DFT results

r2SCAN meta-GGA run on tetragonal CsRbGeCl4 (I4mm), under uniaxial strain of +1% in the [110] direction finished: strain energy per atom = 0.241 meV/atom, axial stress under uniaxial loading (tensile positive) = 0.233 GPa
DFT-LDA run on cubic IrPTe (P213) (remark: without LO-TO splitting) finished: highest phonon wavenumber at q = 0 (without LO–TO splitting) = 386 cm⁻¹